Calculated properties

| formula | symmetry | theory | result |
|---|---|---|---|
| Hg1 Sr1 Te2 | C2/m | r2SCAN+rVV10 | density 6.24 g/cm³; energy above competing phases 135 meV/atom; cohesive energy 2.89 eV/atom |
| Mn3 Ni1 O8 | R3̄m | r2SCAN+U | density 4.54 g/cm³; energy above competing phases 122 meV/atom |